Simulation summary

rhombohedral Au3Cu3Ga2 [#155] by r2SCAN → C_abs/V of a small sphere in water (400–700 nm) 14 μm²/μm³, C_abs/V of a small sphere in water (700–1350 nm) 3.9 μm²/μm³